According to rev-vdW-DF2//r²SCAN+rVV10, the reaction O-[C3H9Si]* + AlHMe2 → O-AlHMe* + [C3H9Si]Me (AlHMe2 = hydridodimethylaluminium) at a full inhibitor layer of (dimethylamino)trimethylsilane (bound by SiMe3(NMe2) + H* → SiC3H9* + C2H7N; 0.7 per nm²) on methylated amorphous SiO2 (a model of SiOCH), with 2.8 Si-CH3 and 1.4 OH per nm² (1.45 nm² cell) (remark: not checked against measurements; one patch of a glass that a learned potential made; the slab may have a lower form) has an E$_{TS}$ − E(separated reactants) of 0.57 eV, an E$_{a}$ from the adsorbed state of 1.33 eV, a reaction energy from the separated reactants to the adsorbed products of -0.68 eV and a ΔE$_{rxn}$ (separated reactants → separated products) of -0.41 eV.

At the transition-state theory on rev-vdW-DF2//r²SCAN+rVV10 level, the reaction MoCl5 → MoCl4* + Cl* at a full inhibitor layer of methanesulfonic acid (bound by MeSO3H → CH3SO3* + ½ H2; 5.6 per nm²), less one molecule per cell, on clean (100) surface of TiN (lateral cell area 1.78 nm², under 10 Pa of gas) (remark: not checked against measurements; each molecule is taken to wait as the bound ion; from a constrained structure, not a true saddle; the adsorbed precursor is ionized, so this holds only at about one per cell; with estimated vibrations) shows an E$_{a}$(from adsorbed state, 400 °C) in the Arrhenius rate law of 0.46 eV, a log10 of the surface reaction rate constant relative to the adsorbed state, k in s⁻¹, T = 400 °C of 7.3 and a log10 of forward reaction events per site per second at 400 °C, disregarding the reverse reaction of 1.7.

At the r²SCAN+rVV10 level, the reaction [C4H9S]* + AlEt3 → Et* + [C4H9S]AlEt2 (AlEt3 = triethylaluminium) at a full inhibitor layer of butanethiol (bound by BuSH → C4H9S* + ½ H2; 6.1 per nm²) on bare W(110) (1.48 nm² cell) (remark: not checked against measurements; an inhibitor lifts off the surface, over an unknown barrier; from a constrained structure, not a true saddle) shows an E$_{TS}$ − E(separated reactants) of 3.72 eV and an E$_{a}$ from the adsorbed state of 4.24 eV.

At the transition-state theory on optB88-vdW//r²SCAN+rVV10 level, bis(ethylcyclopentadienyl)ruthenium adsorbed on a full inhibitor layer of (dimethylamino)trimethylsilane (bound by SiMe3(NMe2) + H* → SiC3H9* + C2H7N; 2.7 per nm²) on amorphous MoO$_{3}$ with an OH density of 4.1 nm⁻², as a model of native Mo oxide (lateral cell area 1.46 nm², under 10 Pa of gas) (remark: not checked against measurements; one patch of a glass that a learned potential made; with estimated vibrations) shows a base-10 logarithm of the equilibrium fractional coverage of the intact adsorbate at 250 °C, without reactions of -5.4.

At the transition-state theory on optB88-vdW//r²SCAN+rVV10 level, the reaction C4H9S* → C4H8 + S* + H* at a full inhibitor layer of butanethiol (bound by BuSH + OH* → C4H9S* + H2O; 3.8 per nm²) on OH-covered m-HfO$_{2}$(-111) (terminal hydroxyls: 2.3 nm⁻², bridging hydroxyls: 2.3 nm⁻²) (surface cell area 1.31 nm²) (remark: r2SCAN+rVV10 missed its lab check on layers' densities and losses; with estimated vibrations) shows a log10 of the forward reaction rate constant in s⁻¹, T = 250 °C of -11.1.

At the r²SCAN+rVV10 level, the reaction Ru(C6H6)(chd·H)* + H2 → RuH(C6H6)(chd·H)* + H* (with that H on an atom that held the fragment) on O-Ru(C$_{6}$H$_{6}$)(chd·H)*-modified a-TiO$_{2}$ (4.1 OH per square nanometre), the chemisorbed product of O-H* + Ru(C$_{6}$H$_{6}$)(chd) → O-Ru(C$_{6}$H$_{6}$)(chd·H)* (surface cell area 1.46 nm²) (remark: not checked against measurements; a product has no bond to the surface, and might desorb; one patch of a glass that a learned potential made; other bonds change too) shows a reaction energy from the separated reactants to the adsorbed products of 0.02 eV.

At the r²SCAN+rVV10 level, the reaction Si-H* + HfCp(NMe2)3 → Si-Hf(C5H5)(NMe2)2* + HNMe2 (HfCp(NMe2)3 = (cyclopentadienyl)tris(dimethylamido)hafnium) on 4H-SiC(0001) surface with each outermost Si atom capped by a single H (surface cell area 0.98 nm²) (remark: not checked against measurements; on the hexagonally stacked one of this polytype's two terraces) shows a ΔE$_{rxn}$ (separated reactants → separated products) of 0.90 eV.

According to transition-state theory on r²SCAN+rVV10, the reaction Ru(PhEt)(Et-chd) → Ru(PhEt)* + Et-chd* (with further changes of bonds; Ru(PhEt)(Et-chd) = (1-ethyl-1,4-cyclohexadiene)(ethylbenzene)ruthenium) on bare TiSi$_{2}$(001) in the C54 phase (lateral cell area 1.57 nm², under 10 Pa of gas) (remark: this method missed its lab check on sticking probabilities; a higher saddle may lie on the way; crowded by its periodic images; other bonds change too; the adsorbed molecule has a nearly broken bond; the saddle may be that of another motion; the slab has a lower form) has a log10 A (s⁻¹), reaction from the adsorbed state, 250 °C of 10.2 and a log10 of the surface reaction rate constant relative to the adsorbed state, k in s⁻¹, T = 250 °C of 7.6.

According to optB88-vdW//r²SCAN+rVV10, the reaction Hf(NMe2)4 → C8H23HfN4* + H* (by C-H scission, on the surface's metal atoms; Hf(NMe2)4 = tetrakis(dimethylamido)hafnium) at a full inhibitor layer of aniline (bound by aniline → C6H6N* + ½ H2; 3.9 per nm²), less one molecule per cell, on bare cubic TaN(100), distorted (surface cell area 1.54 nm²) (remark: not checked against measurements; its electronic state is in doubt; the ideal slab's distortion is peculiar to this cell) has a reaction energy from the separated reactants to the adsorbed products of -2.11 eV.

According to transition-state theory on HSE06-D3(BJ)//r²SCAN+rVV10, H2 adsorbed on amorphous Ta$_{2}$O$_{5}$ surface with an OH density of 4.7 nm⁻² and chemisorbed O-MoO$_{2}$(acac)* formed when MoO$_{2}$(acac)2 reacts at O-H* and releases Hacac (lateral cell area 1.27 nm², under 10 Pa of gas) (remark: not checked against measurements; one patch of a glass that a learned potential made; the precursor's own reaction is doubtful; the reference surface relaxed to a lower form; the slab has a lower form) has a base-10 logarithm of the equilibrium fractional coverage of the intact adsorbate at 250 °C, without reactions of -7.6.

At the HSE06-D3(BJ)//r²SCAN+rVV10 level, the reaction Si-H* + Hf(NEtMe)4 → Si-Hf(NEtMe)3* + HNEtMe (Hf(NEtMe)4 = tetrakis(ethylmethylamido)hafnium) on Si(100)-(2×1), with one NH2 and one H on each dimer, and every NH2 on the same side of the row (1.18 nm² cell) (remark: r2SCAN+rVV10 missed its lab check on barriers; a lower path may exist; crowded by its periodic images) shows an E$_{a}$ from the adsorbed state of 1.02 eV and an E$_{TS}$ − E(separated reactants) of -0.02 eV.

At the transition-state theory on r²SCAN+rVV10 level, bis(cyclopentadienyl)cobalt adsorbed on a full inhibitor layer of acetylacetone (enol) (bound by Hacac → C5H7O2* + ½ H2; 2.5 per nm²), less one molecule per cell, on clean Ru(0001) (lateral cell area 1.57 nm², under 10 Pa of gas) (remark: not checked against measurements; with estimated vibrations) shows a base-10 logarithm of the equilibrium fractional coverage of the intact adsorbate at 250 °C, without reactions of -2.6.

At the r²SCAN+rVV10 level, the reaction MoCl5 → MoCl4* + Cl* at a full inhibitor layer of trimethoxy(propyl)silane (bound by Si(nPr)(OMe)3 + H* → SiC5H13O2* + CH4O; 2.0 per nm²) on a-WO$_{3}$ with 4.1 OH/nm² (W native oxide model) (surface cell area 1.46 nm²) (remark: not checked against measurements; one patch of a glass that a learned potential made) shows a reaction energy from the separated reactants to the adsorbed products of -0.48 eV.

At the transition-state theory on ωB97M-V//r²SCAN+rVV10 level, the reaction Ru(acac)2(CO)2 → Ru(acac)2(CO)* + CO (Ru(acac)2(CO)2 = bis(acetylacetonato)dicarbonylruthenium) on amorphous Si$_{3}$N$_{4}$ with surface densities of 4.3 NH$_{2}$ and 4.3 NH per nm² (lateral cell area 2.33 nm², under 10 Pa of gas) (remark: r2SCAN+rVV10 missed its lab check on sticking probabilities; its edge-sharing tetrahedra may be unusually reactive; one patch of a glass that a learned potential made; the saddle may be that of another motion; the slab has a lower form; with estimated vibrations) shows a log10 of the surface reaction rate constant relative to the adsorbed state, k in s⁻¹, T = 250 °C of -4.0.

At the r²SCAN+rVV10 level, the reaction O-H* + Hf(NEtMe)4 → O-Hf(NEtMe)3* + HNEtMe (Hf(NEtMe)4 = tetrakis(ethylmethylamido)hafnium) on non-crystalline RuO$_{2}$ skin on Ru(0001) carrying 3.8 OH groups per nm² (native oxide of ruthenium, modelled) (surface cell area 1.57 nm²) (remark: one patch of a glass that a learned potential made) shows a final-state (FS) bond length of the new Hf–O bond of 2.00 angstrom.

According to transition-state theory on rev-vdW-DF2//r²SCAN+rVV10, the reaction MoF6 → MoF4* + F* + F* at a full inhibitor layer of butanethiol (bound by BuSH → C4H9S* + ½ H2; 5.9 per nm²) on bare Mo(110) (1.54 nm² cell, gas at 10 Pa) (remark: not checked against measurements; each molecule is taken to wait as the bound ion; from a constrained structure, not a true saddle; the inhibitors move aside, over an unknown barrier; the top may be a constrained point on the way into the layer; with estimated vibrations) has a log10 of the reverse rate constant in s⁻¹ at 400 °C of 0.8.

At the transition-state theory on optB88-vdW//r²SCAN+rVV10 level, the reaction Ru(tmm)(CO)3 → Ru(tmm)(CO)2* + CO* (Ru(tmm)(CO)3 = tricarbonyl(trimethylenemethane)ruthenium) at a full inhibitor layer of butanoic acid (bound by nPrCOOH → C4H7O2* + ½ H2; 6.1 per nm²), less one molecule per cell, on bare Cu(111) (1.48 nm² cell, gas at 10 Pa) (remark: not checked against measurements; an unconfirmed saddle; the inhibitors move aside, over an unknown barrier; with estimated vibrations) shows a log10 of the surface reaction rate constant relative to the adsorbed state, k in s⁻¹, T = 250 °C of -11.5.

According to r²SCAN+rVV10, the reaction HfCl4 → HfCl3* + Cl* at a full inhibitor layer of butanethiol (bound by BuSH → C4H9S* + ½ H2; 6.5 per nm²), less one molecule per cell, on clean (110) surface of NiAl (surface cell area 0.92 nm²) (remark: the reference layer relaxed to a lower form) has a r‡(Hf–Cl) for the reacting atoms of 3.43 angstrom, a r‡(Hf–Al) for the reacting atoms of 3.30 angstrom and a r‡(Cl–Al) for the reacting atoms of 2.19 angstrom.

According to transition-state theory on r²SCAN+rVV10, the reaction Mo(CO)6 → MoC4O4* + CO* + CO* on bare WC(0001) with W termination (lateral cell area 0.88 nm², under 10 Pa of gas) (remark: this method missed its lab check on sticking probabilities; a higher saddle may lie on the way; an upper limit; no saddle was found) has a log10 of the reactive uptake coefficient at 250 °C of 0.0.

According to optB88-vdW//r²SCAN+rVV10, the reaction [C6H6N]* + WOCl4 → Cl* + [C6H6N]WOCl3 at a full inhibitor layer of aniline (bound by aniline + OH* → C6H6N* + H2O; 4.5 per nm²) on non-crystalline Al$_{2}$O$_{3}$ with 7.2 surface OH groups per square nanometer (surface cell area 1.11 nm²) (remark: not checked against measurements; one patch of a glass that a learned potential made; the slab has a lower form) has a ΔE$_{rxn}$ (separated reactants → separated products) of -0.04 eV.

According to rev-vdW-DF2//r²SCAN+rVV10, the reaction Ge-H* + MoOCl4 → Ge-MoOCl3* + HCl on Ge(100)-(2×1), with one H on each dimer atom (1.28 nm² cell) (remark: r2SCAN+rVV10 missed its lab check on barriers; the path was followed in a higher electronic state) has an E$_{TS}$ − E(separated reactants) of 0.05 eV.

At the transition-state theory on optB88-vdW//r²SCAN+rVV10 level, the reaction SiMe2(NMe2)2 → SiMe2(NMe2)* + NMe2* (SiMe2(NMe2)2 = bis(dimethylamino)dimethylsilane) on OH-covered wurtzite CoO(0001) (5.7 bridging OH/nm²) as a model for the native oxide on Co (lateral cell area 1.40 nm², under 10 Pa of gas) (remark: r2SCAN+rVV10 missed its lab check on sticking probabilities; includes a rearrangement of the surface; the product can fall back, so it assumes a further step that takes 1 s; this method nearly closes the oxide's gap) shows a log10 of net reaction events per site per second at 150 °C, disregarding competing reactions of -0.6, a log10 of net reaction events per site per second at 250 °C, disregarding competing reactions of -1.4, a log10 of net reaction events per site per second at 350 °C, disregarding competing reactions of -3.3 and a log10 of net reaction events per site per second at 450 °C, disregarding competing reactions of -4.8.

At the optB88-vdW//r²SCAN+rVV10 level, the reaction Mo(PhEt)2 → MoC8H10(H)* + C8H10* (addition of the surface's O-H to its PhEt ligand and its Mo, with what it took from the surface in brackets, in which further bonds part too; Mo(PhEt)2 = bis(ethylbenzene)molybdenum) on non-crystalline InGaZnO$_{4}$ with 6.9 surface OH groups per square nanometer (surface cell area 1.16 nm²) (remark: not checked against measurements; one patch of a glass that a learned potential made; the slab has a lower form) shows a reaction energy before product desorption, relative to the separated reactants, with the surface annealed of -0.80 eV.

According to r²SCAN+rVV10, bis(ethylbenzene)molybdenum adsorbed on clean Co(0001) (surface cell area 1.47 nm²) (remark: a structure isn't fully relaxed; the adsorbed molecule has a nearly broken bond) has an adsorption energy for molecular (undissociated) adsorption, negative if favourable of -2.00 eV.

At the RPBE//r²SCAN+rVV10 level, the reaction Ru(dmpd)2 → Ru(dmpd)* + dmpd* (Ru(dmpd)2 = bis(2,4-dimethylpentadienyl)ruthenium) on clean Pt(111) (surface cell area 1.07 nm²) (remark: r2SCAN+rVV10 missed its lab check on barriers; a higher saddle may lie on the way; an unconfirmed saddle; its electronic state is in doubt) shows an E$_{TS}$ − E(separated reactants) of 1.81 eV.

According to optB88-vdW//r²SCAN+rVV10, tricarbonyl(trimethylenemethane)ruthenium adsorbed on GaN(0001), with OH on three in four of the top Ga atoms and H2O on the rest (1.05 nm² cell) (remark: not checked against measurements; the polar slab has an unscreened field; the slab has a lower form) has an adsorption energy for molecular (undissociated) adsorption, negative if favourable of -0.61 eV.